monoclinic Rb2BaCu2O3 (space group Cm), temperature: 300
functional: Boltzmann equation in PET-MAD, on a structure that the potential relaxed and DFT didn't
mean relative phonon linewidth at 300 K (BTE, machine-learning potential): 12.30 %

AlGe2AsO8 (space group Immm), (100) surface
functional: DFT-r2SCAN
specific surface energy: 1.1 J/m²

monoclinic rubidium bismuth molybdate (space group P21/c)
functional: DFT-r2SCAN
density: 5.48 g cm⁻³
formation energy with respect to competing phases: -20 meV/atom
cohesive energy: 5.14 eV atom⁻¹

orthorhombic OsSiS (space group Pmn21), temperature: 300
functional: DFT-HSE06
lattice part of the thermal conductivity parallel to c at 300 K (Boltzmann transport theory, HSE06 hybrid DFT): 34.28 W m⁻¹ K⁻¹

Sr3LaFe2Mo2O12 (space group P-4)
functional: DFT-r2SCAN
net magnetic moment μ: 0.3 μB/atom

Cs3CuO3 (space group P21/c)
functional: Boltzmann equation in r²SCAN+U
relative contribution of phonon coherences to the lattice thermal conductivity at 300 K (BTE, r2SCAN+U): 45.00 %
ratio of κph along the most conductive direction to that along the least conductive (300 K, Boltzmann equation, r²SCAN+U): 1.28
lowest directional κL at 300 K (r2SCAN+U, phonon BTE): 0.46 W m⁻¹ K⁻¹
mean phonon Γ/ω at 300 K (r2SCAN+U BTE): 5.30 %
r2SCAN+U direction-averaged lattice thermal conductivity κL at 300 K: 0.52 W m⁻¹ K⁻¹

zinc silicate phase II, temperature: 300
functional: DFT-r2SCAN
lattice contribution to the c-axis thermal conductivity at 300 K from Boltzmann transport theory at the r2SCAN level: 11.00 W m⁻¹ K⁻¹
r2SCAN lattice thermal conductivity to linear CTE ratio κL/α at 300 K: 4.62 MW/m

tetragonal Cs4HgGa12Sb6P4 (space group I-42m)
functional: derived from AMSET without the carriers' screening of phonons (r²SCAN's bands fitted to HSE06's, with spin-orbit coupling), and from the phonons' Boltzmann equation (r²SCAN)
maximum n-type thermoelectric figure of merit at 900 K (κL scaled from 300 K): 2.75